Simulation summary

PET-OMat-S+D3(BJ) (machine-learned potential) predicts that an isolated sheet of bulk Janus 3R-MoSSe (1 layer) has a cleavage energy of 0.54 J/m².
r2SCAN+D3(BJ) gives a F-on-O substitution in alpha-tin monoxide (P4/nmm) (1 in 16) a density of states within about 0.4 eV of the Fermi level of 0.075 states/eV per atom.
LAK predicts that RbKH2In2B2P4O18 (P1) (remark: doubtful) has a hole mass (harmonic mean over directions) of 4.956 m_e.
AM05 gives the neutral S vacancy (site 2 of 2) in Cd5S2SeTe2 (Cm) (30-atom cell, from the pure elements) (remark: doubtful: it includes the strain energy of another functional's geometry) a formation energy of 2.53 eV.
rev-vdW-DF2 gives an isolated sheet of W2MoS6 (Cm) (1 layer) a computed band gap of 1.85 eV.
PBEsol predicts that GaBAsN (Cm) has a volume of 12.5 Å³ per atom.
MACE-MPA-0 (machine-learned potential) predicts that the (11-20) surface of CSi3 (R3m) (10.0 Å film) has a surface energy of 0.88 J/m².
PBE+D3(BJ) gives an isolated sheet of Pt3Se4Te2 (P3m1) (2 layers) (remark: doubtful) a work function of 4.80 eV.
Measurements on Co (Fm-3m) find a saturation moment per atom of 1.7 μB (fcc, bulk phase value). LDA predicts that cobalt (Fm-3m) has a magnetic moment of 1.55 μB per atom.
In experiments on bulk GaAs (F-43m), the band gap is 1.42 eV (298 K, direct). r2SCAN gives the (11-20) surface of wurtzite GaAs (P63mc) (8.0 Å film) a computed band gap of 1.71 eV.
PBE+D3(BJ) gives an isolated sheet of TiPtSTe3 (Pm) (1 layer) a mean distance to the nearest neighbour of 2.545 Å, a height between the outermost atoms of 3.478 Å, a lattice constant a of 3.675 Å and a lattice constant b of 6.209 Å.
PBE+D3(BJ) gives the (11-20) surface of MgGeN2 (P3m1) (4.9 Å film) an ionization energy of 5.04 eV.
r2SCAN+rVV10 predicts that the neutral S vacancy (next to 3 Sc) in ScVS2Se2 (P3m1) (24-atom cell) has a density of states within about 0.4 eV of the Fermi level of 0.294 states/eV per atom, a spin polarisation near the Fermi level of 10.47 %, a net spin moment of the cell of 3.716 μB and a largest spin moment on one atom of 0.973 μB.
Experiment gives GaTe (C2/m) an ionisation energy of 4.95 eV. LDA gives a sheet of ε-GaTe (P-6m2) (1 layer) an ionization energy of 5.48 eV.
PBEsol predicts that the (100) surface of YSc2InN4 (I4/mmm) (7.0 Å film) has an ionization energy of 3.78 eV.
Stillinger-Weber (force field) predicts that CdHgZn3S5 (R3m) (remark: without LO-TO splitting) has a highest zone-center phonon of 456 cm⁻¹.
PBE gives Ti2TaAl5 (P4/mmm) a density of states within about 0.4 eV of the Fermi level of 0.516 states/eV per atom.
PBEsol predicts that a neutral Si vacancy in HfSiC2 (Cmc21) (under +1.5% of biaxial strain in the (10-10) plane (on the ordered crystal's own axes), 32-atom cell, from the pure elements) (remark: doubtful: the cells may differ in a second way, such as a distortion that only some of them made, so their differences needn't come from the stated change) has a formation energy of 4.37 eV.
PBEsol gives a (010)-oriented surface of monoclinic lanthanum niobate (11.4 Å film) an ionization energy of 6.88 eV.
PET-OMat-S (machine-learned potential) predicts that Y2Sc3Al2InN8 (Pmm2) has a volume of 11.9 Å³ per atom.
PBEsol gives a (110)-oriented surface of LiZn (Pm-3m) (10.7 Å film) a computed band gap of 0.00 eV.
RPBE gives the neutral C self-interstitial in Re2C (P63/mmc) (24-atom cell) a density of states within about 0.4 eV of the Fermi level of 0.312 states/eV per atom.
r2SCAN+D3(BJ) gives an isolated sheet of indium monosulfide (R3m) (4 layers) (remark: doubtful) an electron affinity of 4.74 eV.
PBE predicts that a neutral N-on-C antisite in Ti2CN (P4/mmm) (32-atom cell) has a density of states within about 0.4 eV of the Fermi level of 0.323 states/eV per atom.
PBEsol gives a (010)-oriented surface of PtNiGeSi (Pmc21) (11.8 Å film) a mean distance to the nearest neighbour of 2.336 Å, a distance between the film's outermost nuclei of 10.28 Å and a shortest distance between two atoms of 2.300 Å.
PBEsol predicts that an isolated sheet of Si3C5 has an ionization energy of 4.99 eV.
r2SCAN gives Mg3CdZn4S8 (Pm) a computed widest gap near the Fermi level of 2.746 eV and a computed gap between filled and empty levels of 2.746 eV.
PET-OMat-S+D3(BJ) (machine-learned potential) predicts that a (100)-oriented surface of BaCdSbF (P4/nmm) (4.6 Å film) has a surface energy of 0.63 J/m².
LDA predicts that an isolated sheet of Sn4Se3S5 (Cm) (2 layers) (remark: doubtful) has an electron affinity of 5.52 eV.
LDA gives a sheet of TaWS4 (Cm) (1 layer) (remark: doubtful: it includes the strain energy of another functional's geometry) a formation energy of -1.07 eV per atom.
r2SCAN predicts that the neutral Al vacancy (site 2 of 2) in AlBAs2 (I212121) (32-atom cell, from the pure elements) has a formation energy of 2.72 eV.
LDA predicts that AgInAsI (R3m) (remark: doubtful: the gap is so narrow that the bands may be crossed or inverted) has a computed smallest direct gap of 0.033 eV.